Simulation summary

compound  case  functional  remark  C_Q(¹⁷O) [MHz]
amorphous In-Ga-Zn oxide (In:Ga:Zn = 2:1:1)  O atom (bonded to 2 In and 2 Zn; 2.56 Å from the defect) at interstitial H (charge -1; as H on metal; nearest metals In at 1.8 Å, Zn at 2.0 Å, In at 2.8 Å, In at 2.9 Å and Ga at 2.9 Å)  LAK on r2SCAN geometries  such values missed their lab check; a learned potential made the glass; usually not the lowest form at this charge  3.33
amorphous In-Ga-Zn-O (In:Ga:Zn = 1:4:1)  O atom (bonded to 1 In and 2 Ga; 2.47 Å from the defect) at an O vacancy holding two H (charge 0; as two H on metals; the missing O was bonded to 3 Ga; nearest metals Ga at 1.8 Å, Ga at 2.0 Å, Ga at 2.4 Å, Ga at 2.8 Å and Zn at 3.2 Å)  LAK on r2SCAN geometries  such values missed their lab check; a learned potential made the glass  5.89